compound & symmetry & method & result \\
\hline
Ni9IrZn2 & P4/mmm & r2SCAN & states at Fermi level with spin-orbit coupling 0.76 per eV per atom; cohesive energy with spin-orbit coupling 4.28 eV/atom \\
Sn$_{4}$Sb$_{2}$AsSe & Fmm2, no. 42 & r²SCAN+rVV10 & band centre from the Fermi level (filled shells, Sb 5p) -3.24 eV; electrons per atom (filled shells, As 4s) 1.7; band centre from the Fermi level (filled shells, As 4s) -10.75 eV; electrons per atom (filled shells, As 4p) 3.6; band centre from the Fermi level (filled shells, As 4p) -2.96 eV; electrons per atom (filled shells, Se 4p) 4.5 \\
Bi$_{3}$AgPd$_{12}$ & P4/mmm, no. 123 & r2SCAN & states at Fermi level with spin-orbit coupling 0.33 per eV per atom \\
WFe$_{2}$Li$_{4}$TeO$_{12}$ & P1, no. 1 & r²SCAN+U & mean electron effective mass 2.40 electron masses \\